Computed values

According to hybrid DFT (HSE06), a (001)-oriented surface of La<sub>2</sub>CrO<sub>6</sub> (C2/c) (16.0 Å thick layer) has an E<sub>surf</sub> of 0.62 J/m².